First-principles data

We ran vdW-DF-cx on Mo₂Os₂N (#187) and found that its V/N is 12.6 Å^3/atom.
We ran r2SCAN+rVV10 on BeInAsTe (R3m) and found that its V/N is 25.5 Å^3/atom.
We ran r2SCAN+rVV10 on GeSiAs2 (Cm) and found that its V/N is 23.3 Å^3/atom.
We ran HSE06 on Cu₂Ti₃Nb₂O₁₂ (#14) (treated as non-magnetic) and found that its V/N is 12.1 Å^3/atom.
When GeWO₄ (#12) is calculated with r²SCAN, the V/N is 10.2 Å^3/atom.
When Cu₂ZnTiTe₄ (#111) is calculated with HSE06, the V/N is 28.2 Å^3/atom.
We ran r²SCAN on Sr2AlSbO6 (Fm-3m) and found that its V/N is 11.7 Å^3/atom.
When KCu₄S₃ (#123) is calculated with r²SCAN, the V/N is 17.4 Å^3/atom.
We ran r²SCAN on Rb₄Si₅O₁₂ (#86) and found that its V/N is 16.7 Å^3/atom.
We ran r²SCAN on LuBiCl6 (R3) and found that its V/N is 31.8 Å^3/atom.
When MnV3Cl8 (P-3m1) is calculated with r2SCAN+U+rVV10, the V/N is 21.8 Å^3/atom.
When ordered CdSe₀.₅S₀.₅ (#33) is calculated with r2SCAN+rVV10, the V/N is 26.7 Å^3/atom.
We ran r2SCAN+U on Tl₂TiO₃ (#15) and found that its V/N is 18.4 Å^3/atom.
We ran r2SCANh on CdSc₂O₄ (#227) and found that its V/N is 12.9 Å^3/atom.
We ran r2SCAN+rVV10 on BiScSe (#129) and found that its V/N is 25.2 Å^3/atom.
We ran r2SCAN+rVV10 on YInBi₂ (#11) and found that its V/N is 29.0 Å^3/atom.